Computed values

| compound | system | theory | remark | polar displacement of the metals along the metal-oxygen chain axis [Å] |
|---|---|---|---|---|
| 1L-NbOCl$_2$ in the NbOI$_2$-type phase | relaxed from a polar initial structure | r²SCAN | the same calculation in r2SCAN+rVV10 missed its lab check | 0.133 |